When a Ga atom (with a share of the trapped electrons; neighbours O at 1.94, 1.95, 1.97 and 2.19 Å; nearest metal In at 2.81 Å; 1.69 Å from the defect) at an O vacancy holding one H (charge -1; as H on metal; the missing O was bonded to 3 In and 1 Zn; nearest metals Ga at 1.7 Å, In at 1.7 Å, In at 2.5 Å, In at 2.9 Å and Zn at 3.2 Å) in amorphous In-Ga-Zn oxide (In:Ga:Zn = 4:1:1) is calculated with HSE06 ΔSCF on r2SCAN geometries (remark: not checked against measurements; a learned potential made the glass; metals trap two of the electrons, and in HSE06 such forms are almost never as stable as charge +1; without the cell's charged background, about 0.2 eV higher per unit of positive charge), the XPS chemical shift ΔE_b of the Ga 2p level relative to its mean in the defect-free film is -0.44 eV.

We ran HSE06 ΔSCF on r2SCAN geometries on a Ga atom (with a share of the trapped electrons; neighbours O at 1.84, 1.87 and 1.89 Å; nearest metal In at 2.82 Å; 1.68 Å from the defect) at an O vacancy (charge 0; the missing O was bonded to 1 In and 2 Ga; nearest metals Ga at 1.7 Å, In at 1.9 Å, Ga at 2.4 Å, In at 3.3 Å and Ga at 3.4 Å) in amorphous InGaZnO4 (cooled at 3 K/ps) (remark: not checked against measurements; a learned potential made the glass) and found that its XPS chemical shift ΔE_b of the Ga 2p level relative to its mean in the defect-free film is -0.39 eV.

When a Ga atom (neighbours O at 1.82, 1.85 and 1.89 Å; H at 1.56 Å; nearest metal Ga at 2.97 Å; 1.56 Å from the defect) at interstitial H (charge -1; as H on metal; nearest metals Ga at 1.6 Å, Zn at 2.1 Å, Ga at 2.6 Å, Zn at 2.7 Å and Ga at 3.1 Å) in amorphous oxide with a metal composition of In:Ga:Zn = 1:1:2 is calculated with HSE06 ΔSCF on r2SCAN geometries (remark: not checked against measurements; a learned potential made the glass; usually not the lowest form at this charge; without the cell's charged background, about 0.2 eV higher per unit of positive charge), the XPS chemical shift ΔE_b of the Ga 2p level relative to its mean in the defect-free film is -0.24 eV.

We ran LAK ΔSCF on r2SCAN geometries on a Ga atom (neighbours O at 1.82, 1.84, 1.87 and 1.88 Å; nearest metal Zn at 2.85 Å) in amorphous GaZnO_x (Ga/Zn = 1/2) (quenched, defect-free, sample ID 2) (remark: not checked against measurements; a learned potential made the glass) and found that its XPS chemical shift ΔE_b of the Ga 2p level relative to its mean in the defect-free film is -0.36 eV.

We ran HSE06 ΔSCF on r2SCAN geometries on a Se–Ga defect pair (Se_Si–Ga_Si) in Si (silicon) (charge +1, atom: Ga with 3 Si at 2.37 Å and 1 Se at 2.65 Å, part of the defect) (remark: such values missed their lab check, which had only other elements; one k-point can split like atoms by about 0.3 eV) and found that its Ga 2p core-level binding energy shift relative to substitutional Ga on the Si site in charge state -1 is 1.36 eV.

We ran HSE06 ΔSCF on r2SCAN geometries on a Ga atom (neighbours O at 1.81, 1.86, 1.89, 2.06 and 2.13 Å; nearest metal Ga at 2.78 Å; 2.4 Å from the defect) at interstitial H (charge +1; as a hydroxyl; nearest metals Ga at 2.4 Å, Ga at 2.4 Å, Ga at 2.9 Å, Ga at 3.1 Å and Ga at 3.7 Å) in amorphous GaZnO_x (Ga/Zn = 1/1) (remark: not checked against measurements; a learned potential made the glass; without the cell's charged background, about 0.2 eV higher per unit of positive charge) and found that its XPS chemical shift ΔE_b of the Ga 2p level relative to its mean in the defect-free film is 0.14 eV.

When a Ga atom (with a share of the trapped electrons; neighbours O at 1.87, 1.91 and 1.96 Å; nearest metal In at 2.73 Å; 4.15 Å from the defect) at interstitial H (charge -1; as a hydroxyl; nearest metals Ga at 2.4 Å, Zn at 2.6 Å, In at 2.7 Å, In at 2.7 Å and Zn at 3.0 Å) in amorphous oxide with a metal composition of In:Ga:Zn = 1:3:6 is calculated with HSE06 ΔSCF on r2SCAN geometries (remark: not checked against measurements; a learned potential made the glass; metals trap two of the electrons, and in HSE06 such forms are almost never as stable as charge +1; without the cell's charged background, about 0.2 eV higher per unit of positive charge), the XPS chemical shift ΔE_b of the Ga 2p level relative to its mean in the defect-free film is -0.33 eV.

When Si on As's site in zinc-blende GaAs (F-43m) (charge -1, atom: Ga with 1 Si at 2.37 Å and 3 As at 2.47 Å, 2.4 Å from the defect) is calculated with HSE06 ΔSCF on r2SCAN geometries (remark: such values missed their lab check, which had only other elements; one k-point can split like atoms by about 0.3 eV), the E_B(Ga 2p) − E_B(Ga 2p, perfect crystal) is -0.62 eV.